DFT results

Calculations on magnesium orthogermanate (P-3m1) with SevenNet-l3i5 (machine-learned potential) yield a K0 of 108 GPa. Measurements on Mg2GeO4 (phase not stated) find a bulk modulus of 179 GPa. Calculations on potassium tantalate (Pm-3m) with PBEsol yield a K0 of 205 GPa. As measured, KTaO3 (Pm-3m) has a bulk modulus of 235 GPa (cubic perovskite, adiabatic). Calculations on Ba2AgN (R3m) with PET-OMat-S (machine-learned potential) yield a K0 of 29 GPa. Calculations on ordered Cd0.25Hg0.25Zn0.5Te0.5Se0.5 (P2) with Stillinger-Weber (force field) yield a K0 of 59 GPa. Calculations on ordered In0.8Al0.2Sb0.2P0.8 (Imm2) with PET-OMAD-S (machine-learned potential) yield a K0 of 62 GPa. Calculations on Au5Al (P-62m) with PET-OMat-S (machine-learned potential) yield a K0 of 127 GPa. Calculations on Ta10VCr (C2/m) with PBEsol yield a K0 of 208 GPa. With MACE-MPA-0 (machine-learned potential), we obtain for ScPtGa (P6_3/mmc) a K0 of 111 GPa. With PBEsol, we obtain for Zn4SnSe5 (I4/mmm) a K0 of 71 GPa. Calculations on Zr2NbSi2 (P4/mbm) with PBEsol yield a K0 of 163 GPa. Calculations on HfSn2PtS8 (C2/m) with BEEF-vdW yield a K0 of 40 GPa. With PBEsol, we obtain for Ti3MoRu2 (Cmmm) a K0 of 217 GPa. With MACE-MPA-0+D3(BJ) (machine-learned potential), we obtain for AsSeCl (P2_1/m) a K0 of 21 GPa. Calculations on ordered K1.5Na0.5HOCl (Pm) with MACE-MPA-0 (machine-learned potential) yield a K0 of 18 GPa. Calculations on Ba3BeN2O (P4/mmm) with MACE-MPA-0 (machine-learned potential) yield a K0 of 65 GPa. With rVV10, we obtain for BiSb3S4Br4 (P1) a K0 of 25 GPa. With PET-OMAD-S+D3(BJ) (machine-learned potential), we obtain for BiSbSTe2 (Cm) a K0 of 47 GPa. Calculations on ordered In0.5Ga1.5PBi (Pm) with PET-OMat-S (machine-learned potential) yield a K0 of 44 GPa. With PET-OMat-S (machine-learned potential), we obtain for TiSi3C4 (P-4m2) a K0 of 189 GPa. With PBEsol, we obtain for Hf2TiRu3Al6 (Imm2) a K0 of 166 GPa. With PBEsol, we obtain for Pd2Co5NiGe4 (Fmm2) a K0 of 185 GPa. With PBEsol, we obtain for InGa4Al3As8 (R3m) a K0 of 68 GPa. Calculations on Ni5Au (P4/mmm) with PBEsol yield a K0 of 213 GPa. With PBEsol, we obtain for YOsH6 (R-3m) a K0 of 81 GPa. Calculations on YAgSi (P6_3mc) with PBEsol yield a K0 of 98 GPa. With r²SCAN, we obtain for FeRhF6 (R-3) a K0 of 41 GPa. Calculations on MgLaCo2P2 (P-3m1) with HSEsol yield a K0 of 136 GPa. With HSE06, we obtain for hR24-tungsten triboride a K0 of 309 GPa. With PBEsol, we obtain for KInCl4 (I4_1/a) a K0 of 13 GPa. Calculations on Ti4RhCu (Cmmm) with HSE06 yield a K0 of 159 GPa. Calculations on NiPt5Cu4Ga2 (C2/m) with PBEsol yield a K0 of 216 GPa. With HSE06, we obtain for Ta2RuNi (P4/mmm) a K0 of 247 GPa.